Calculated properties

Q: What does r²SCAN give for the ScMg₂Zn(331) surface (space group No. 216)?
A: The surface energy σ is 1.15 J/m^2.